Calculated properties

| Crystal | System | Theory | Remark | Result |
|---|---|---|---|---|
| Ru in place of one W atom 1.5 Å below the W(100) surface | - | BEEF-vdW on rescaled rev-vdW-DF2 geometries | the same calculation in rev-vdW-DF2 missed its lab check on pure metals | substitution energy (Ru taken from solid Ru, W returned to solid W) 0.59 eV; segregation energy (from the like site 4.6 Å deep, negative if this site is favored) 0.01 eV |
| single platinum atom substituted into the copper lattice 3.7 Å beneath the (110) face | - | r2SCAN+rVV10 on rescaled rev-vdW-DF2 geometries | the same calculation in rev-vdW-DF2 missed its lab check on pure metals | substitution energy (Pt taken from solid Pt, Cu returned to solid Cu) -0.64 eV |
| In substituting for one Si atom at a depth of 1.5 Å in Si-terminated CoSi2(111) | - | rev-vdW-DF2 | this method missed its lab check on pure metals; the thin clean slab is slightly more stable with its upper planes slid; metastable, as the impurity lies lower away from the site | substitution energy (In taken from gaseous InH3 minus 3/2 H2, Si returned to solid Si) 0.01 eV; segregation energy (from the like site 6.1 Å deep, negative if this site is favored) 0.15 eV |
| Al in place of one Ru atom 0.7 Å below the Ru(10-10) surface | - | BEEF-vdW on rescaled rev-vdW-DF2 geometries | the same calculation in rev-vdW-DF2 missed its lab check on pure metals | substitution energy (Al taken from solid Al, Ru returned to solid Ru) -1.54 eV; segregation energy (from the like site 4.6 Å deep, negative if this site is favored) -0.86 eV |
| P in place of one Si atom 4.5 Å below the Si-terminated hexagonal MoSi2(10-11) surface | - | r2SCAN+rVV10 on rescaled rev-vdW-DF2 geometries | the same calculation in rev-vdW-DF2 missed its lab check on pure metals | substitution energy (P taken from gaseous PH3 minus 3/2 H2, Si returned to solid Si) 0.14 eV |
| Pt substituting for one Si atom at a depth of 4.1 Å in Si-terminated NbSi2(10-12) | - | r2SCAN+rVV10 on rescaled rev-vdW-DF2 geometries | the same calculation in rev-vdW-DF2 missed its lab check on pure metals | substitution energy (Pt taken from solid Pt, Si returned to solid Si) 1.21 eV |
| Cu in place of one W atom 3.1 Å below the Si-terminated tetragonal WSi2(112) surface | - | RPBE on rescaled rev-vdW-DF2 geometries | the same calculation in rev-vdW-DF2 missed its lab check on pure metals | substitution energy (Cu taken from solid Cu, W returned to solid W) 1.85 eV; segregation energy (from the like site 5.1 Å deep, negative if this site is favored) -0.46 eV |
| Ag substituting for one Ni atom at a depth of 0.2 Å in Al/Ni-terminated NiAl(110) | - | BEEF-vdW on rescaled rev-vdW-DF2 geometries | the same calculation in rev-vdW-DF2 missed its lab check on pure metals | substitution energy (Ag taken from solid Ag, Ni returned to ferromagnetic solid Ni) 0.58 eV; segregation energy (from the like site 4.2 Å deep, negative if this site is favored) -1.30 eV |
| Si-terminated C54-TiSi2(111) surface with one Si atom at 0.6 Å depth replaced by Nb | axes a < b < c | rev-vdW-DF2 | this method missed its lab check on pure metals; the clean surface is partly reconstructed | substitution energy (Nb taken from solid Nb, Si returned to solid Si) 1.88 eV; segregation energy (from the like site 4.4 Å deep, negative if this site is favored) 0.42 eV |
| In substituting for one Si atom at a depth of 1.4 Å in Si-terminated NiSi2(111) | - | BEEF-vdW on rescaled rev-vdW-DF2 geometries | the same calculation in rev-vdW-DF2 missed its lab check on pure metals; metastable, as the impurity lies lower away from the site | substitution energy (In taken from gaseous InH3 minus 3/2 H2, Si returned to solid Si) -0.66 eV; segregation energy (from the like site 4.6 Å deep, negative if this site is favored) 0.39 eV |
| Ti substituting for one Si atom at a depth of 3.1 Å in Si-terminated PtSi(011) | axes b < a < c | BEEF-vdW on rescaled rev-vdW-DF2 geometries | the same calculation in rev-vdW-DF2 missed its lab check on pure metals | substitution energy (Ti taken from solid Ti, Si returned to solid Si) 0.02 eV; segregation energy (from the like site 5.1 Å deep, negative if this site is favored) -0.29 eV |
| single arsenic atom substituted into the molybdenum lattice 4.4 Å beneath the (110) face | - | BEEF-vdW on rescaled rev-vdW-DF2 geometries | the same calculation in rev-vdW-DF2 missed its lab check on pure metals | substitution energy (As taken from gaseous AsH3 minus 3/2 H2, Mo returned to solid Mo) -0.28 eV |
| single magnesium atom substituted into the rhodium lattice 1.8 Å beneath the (100) face | - | RPBE on rescaled rev-vdW-DF2 geometries | the same calculation in rev-vdW-DF2 missed its lab check on pure metals | substitution energy (Mg taken from solid Mg, Rh returned to solid Rh) -0.81 eV; segregation energy (from the like site 3.7 Å deep, negative if this site is favored) -0.14 eV |
| As in place of one Ir atom 2.2 Å below the stepped Ir(211) surface | - | BEEF-vdW on rescaled rev-vdW-DF2 geometries | the same calculation in rev-vdW-DF2 missed its lab check on pure metals | substitution energy (As taken from gaseous AsH3 minus 3/2 H2, Ir returned to solid Ir) 0.30 eV; segregation energy (from the like site 4.6 Å deep, negative if this site is favored) -0.49 eV |
| single Nb-for-Al substitution 4.4 Å under the mixed Al–Ir termination of IrAl(110) | - | BEEF-vdW on rescaled rev-vdW-DF2 geometries | the same calculation in rev-vdW-DF2 missed its lab check on pure metals | substitution energy (Nb taken from solid Nb, Al returned to solid Al) 1.65 eV |
| one silver atom incorporated on the molybdenum sublattice of Mo3Si at 1.5 Å below the silicon-terminated (110) face | Ag relaxes off the site | RPBE on rescaled rev-vdW-DF2 geometries | the same calculation in rev-vdW-DF2 missed its lab check on pure metals | substitution energy (Ag taken from solid Ag, Mo returned to solid Mo) 1.51 eV; segregation energy (from the like site 4.1 Å deep, negative if this site is favored) -1.30 eV |
| Cu in place of one Si atom 5.3 Å below the Si-terminated ZrSi2(021) surface | axes c < a < b | rev-vdW-DF2 | this method missed its lab check on pure metals | substitution energy (Cu taken from solid Cu, Si returned to solid Si) 1.01 eV |
| Ga substituting for one Si atom at a depth of 4.4 Å in Co/Si-terminated CoSi(100) | - | BEEF-vdW on rescaled rev-vdW-DF2 geometries | the same calculation in rev-vdW-DF2 missed its lab check on pure metals; the clean slab may be magnetic | substitution energy (Ga taken from gaseous GaH3 minus 3/2 H2, Si returned to solid Si) -0.55 eV |
| one nickel atom incorporated on the tantalum sublattice of TaSi2 at 4.2 Å below the silicon-terminated (10-12) face | - | r2SCAN+rVV10 on rescaled rev-vdW-DF2 geometries | the same calculation in rev-vdW-DF2 missed its lab check on pure metals | substitution energy (Ni taken from ferromagnetic solid Ni, Ta returned to solid Ta) 2.66 eV |
| Ru substituting for one Co atom at a depth of 0.2 Å in Al/Co-terminated CoAl(110) | - | BEEF-vdW on rescaled rev-vdW-DF2 geometries | the same calculation in rev-vdW-DF2 missed its lab check on pure metals; run without spin, though it may be magnetic | substitution energy (Ru taken from solid Ru, Co returned to ferromagnetic solid Co) -0.17 eV; segregation energy (from the like site 4.1 Å deep, negative if this site is favored) -0.01 eV |
| Al atom occupying an Ta site in amorphous Ni50Ta50 | mean over sites | r²SCAN | not checked against measurements; a learned potential made the glass; only 2 sites gave a value | substitution energy (against bulk Al and bulk Ta) -0.87 eV |
| P in place of one Si atom 4.2 Å below the Si-terminated MnP-type RhSi(011) surface | axes b < a < c | r2SCAN+rVV10 on rescaled rev-vdW-DF2 geometries | the same calculation in rev-vdW-DF2 missed its lab check on pure metals | substitution energy (P taken from gaseous PH3 minus 3/2 H2, Si returned to solid Si) -0.03 eV |
| single S-for-Al substitution 2.2 Å under the mixed Al–Rh termination of RhAl(110) | - | rev-vdW-DF2 | this method missed its lab check on pure metals | substitution energy (S taken from gaseous H2S minus H2, Al returned to solid Al) 2.88 eV; segregation energy (from the like site 4.3 Å deep, negative if this site is favored) -0.78 eV |
| Ag in place of one Ti atom 1.3 Å below the Al-terminated γ-TiAl(110) surface | indices of the four-atom cell | BEEF-vdW on rescaled rev-vdW-DF2 geometries | the same calculation in rev-vdW-DF2 missed its lab check on pure metals | substitution energy (Ag taken from solid Ag, Ti returned to solid Ti) 0.74 eV; segregation energy (from the like site 4.2 Å deep, negative if this site is favored) -0.24 eV |
| B in place of one N atom 2.4 Å below the N-terminated ε-TaN(10-11) surface | - | r2SCAN+rVV10 on rescaled rev-vdW-DF2 geometries | the same calculation in rev-vdW-DF2 missed its lab check on pure metals | substitution energy (B taken from gaseous BH3 minus 3/2 H2, N returned to gaseous NH3 minus 3/2 H2) 0.67 eV; segregation energy (from the like site 4.8 Å deep, negative if this site is favored) -0.38 eV |
| one scandium atom incorporated on the ruthenium sublattice of RuAl at 4.3 Å below the aluminum-terminated (100) face | - | BEEF-vdW on rescaled rev-vdW-DF2 geometries | the same calculation in rev-vdW-DF2 missed its lab check on pure metals | substitution energy (Sc taken from solid Sc, Ru returned to solid Ru) 0.26 eV |
| single Pd-for-Ni substitution 0.5 Å under the mixed Ni–Si termination of NiSi(111) | axes b < a < c | BEEF-vdW on rescaled rev-vdW-DF2 geometries | the same calculation in rev-vdW-DF2 missed its lab check on pure metals | substitution energy (Pd taken from solid Pd, Ni returned to ferromagnetic solid Ni) -0.10 eV; segregation energy (from the like site 4.0 Å deep, negative if this site is favored) -0.43 eV |
| single gallium atom substituted into the aluminum lattice 4.7 Å beneath the (111) face | - | RPBE on rescaled rev-vdW-DF2 geometries | the same calculation in rev-vdW-DF2 missed its lab check on pure metals | substitution energy (Ga taken from gaseous GaH3 minus 3/2 H2, Al returned to solid Al) -1.05 eV |
| Ti substituting for one Al atom at a depth of 5.4 Å in Al-terminated Al3Ti(110) | - | rev-vdW-DF2 | this method missed its lab check on pure metals | substitution energy (Ti taken from solid Ti, Al returned to solid Al) 0.78 eV |
| Au on Ta's site in amorphous TaC | mean over sites | r²SCAN | not checked against measurements; a learned potential made the glass | substitution energy (against bulk Au and bulk Ta) 3.36 eV |
| Ag in place of one Al atom 4.9 Å below the Al/Sc-terminated Al3Sc(111) surface | - | rev-vdW-DF2 | this method missed its lab check on pure metals | substitution energy (Ag taken from solid Ag, Al returned to solid Al) 0.28 eV |
| θ-CuAl2(001) slab with one Si atom substituted at the Cu site 1.0 Å below its Al-terminated surface | - | RPBE on rescaled rev-vdW-DF2 geometries | the same calculation in rev-vdW-DF2 missed its lab check on pure metals | substitution energy (Si taken from solid Si, Cu returned to solid Cu) 0.69 eV |